Simulation summary

compound & space group & method & remark & total energy with respect to the Fd-3m structure [meV/atom] \\
\hline
2H-SnS2 & P-3m1 & DFT (LDA) & doubtful: it includes the strain energy of another functional's geometry & -3.81 \\